Formula & Space group & System & Functional & Result & experiment \\
\hline
wurtzite MgTe & P63mc & - & r2SCAN & lattice constant a 4.573 Å; lattice constant c 7.448 Å & a = 4.54, c = 7.39 Å (wurtzite, 298 K) \\
SiC & P3m1 & Cl substituting for C (site 2 of 5), 1 in 20 & r2SCAN & lattice constant a 3.111 Å; lattice constant c 12.71 Å; change in volume per atom 3.112 % & - \\
monoclinic hafnia & P2$_{1}$/c & As substitutional on O (3-fold site), sublattice concentration 1/16 & HSE06 & lattice constant a 5.219 Å; lattice constant b 5.321 Å; lattice constant c 5.241 Å; mean distance from the doped site to its 3 nearest neighbours 2.554 Å; change in volume per atom 3.239 % & - \\
Ca$_{2}$MgCu$_{4}$ & I4/mcm & Cd substitutional on Mg, sublattice concentration 1/4 & r2SCAN & lattice constant a 7.505 Å; lattice constant c 10.14 Å; mean distance from the doped site to its 8 nearest neighbours 2.909 Å; change in volume per atom -0.356 % & - \\
K$_{2}$InBiCl$_{6}$ & R3 & - & r2SCAN & lattice constant a 7.718 Å; lattice constant c 19.80 Å & - \\
211 MAX phase vanadium aluminum carbide & - & O substitutional on C, sublattice concentration 1/8 & r2SCAN & lattice constant a 2.880 Å; lattice constant c 13.12 Å; mean distance from the doped site to its 6 nearest neighbours 2.029 Å; change in volume per atom -0.192 % & - \\
Sr$_{2}$ScNbO$_{6}$ & C2/m & F substitutional on O (5-fold site), sublattice concentration 1/24 & r2SCAN & lattice constant a 9.883 Å; lattice constant b 5.701 Å; lattice constant c 5.732 Å; mean distance from the doped site to its 2 nearest neighbours 2.190 Å; change in volume per atom 0.585 % & - \\
Zr$_{4}$CuSe$_{4}$S$_{4}$ & F-43m & - & r2SCAN & lattice constant a 10.56 Å; density 4.925 g/cm³; mean distance to the nearest neighbour 2.522 Å; shortest distance between two atoms 2.333 Å & - \\
Ta$_{5}$W$_{4}$Cu & P4/mmm & - & r2SCAN & lattice constant a 3.234 Å; lattice constant c 15.74 Å; density 17.18 g/cm³; mean distance to the nearest neighbour 2.768 Å; shortest distance between two atoms 2.731 Å & - \\
SnSi$_{4}$ & I-4m2 & Ga substitutional on Si (site 5 of 5), sublattice concentration 1/40 & r2SCAN & lattice constant a 4.001 Å; lattice constant c 28.53 Å; mean distance from the doped site to its 4 nearest neighbours 2.422 Å; change in volume per atom 0.248 % & - \\
Fe6CoPt & P4/mmm & Mn substituting for Fe (site 3 of 3), 16.7% Mn & PBEsol & lattice constant a 4.055 Å; lattice constant c 5.744 Å; mean distance from the doped site to its 8 nearest neighbours 2.535 Å; change in volume per atom 0.179 % & - \\
ZrSe$_{3}$ (zirconium triselenide) & P2$_{1}$/m & Mg substitutional on Se (site 1 of 3), sublattice concentration 1/24 & r²SCAN+rVV10 & lattice constant a 5.293 Å; lattice constant b 3.756 Å; lattice constant c 9.592 Å; mean distance from the doped site to its nearest neighbour 2.534 Å; change in volume per atom -1.468 % & - \\
SeO$_{2}$ (selenium(IV) oxide) & P2$_{1}$2$_{1}$2$_{1}$ & S substitutional on Se, sublattice concentration 1/8 & HSE06+D3 & lattice constant a 4.322 Å; lattice constant b 5.249 Å; lattice constant c 8.018 Å; mean distance from the doped site to its 3 nearest neighbours 1.563 Å; change in volume per atom 0.097 % & - \\
Ag$_{2}$GaAlO$_{4}$ & I-4 & Zn substitutional on Ga, sublattice concentration 1/4 & r2SCAN & lattice constant a 5.017 Å; lattice constant c 8.305 Å; mean distance from the doped site to its 4 nearest neighbours 1.940 Å; change in volume per atom -0.119 % & - \\
Hf$_{3}$Zr$_{2}$Nb$_{2}$N$_{7}$ & R3m & Sn substitutional on Hf (site 2 of 3), x_Sn = 11.1% & PBEsol & lattice constant a 3.179 Å; lattice constant c 54.44 Å; mean distance from the doped site to its 6 nearest neighbours 2.238 Å; change in volume per atom 0.785 % & - \\
CN & - & film, in (010) orientation,, slab thickness of about 11 Å & PBEsol & lattice constant a 2.361 Å; lattice constant b 3.928 Å; mean distance to the nearest neighbour 1.410 Å; height between the outermost atoms 8.704 Å & - \\